Task: estimate the HSE06 result for Ba on Ga's site in beta-Ga2O3 (space group C2/m) (tetrahedral Ga site, charge -1) (remark: its small supercell probably lowers the symmetry).
Answer: Ba–O interatomic distance (3 closest O neighbours) 2.31 Å, Ba–O bond-stretching force constant (3 nearest O neighbours) 9.4 eV/Å², d(Ba–O) for the 4th nearest O atom 2.36 Å and bond-stretching force constant k between Ba and its 4th closest O atom 8.2 eV/Å²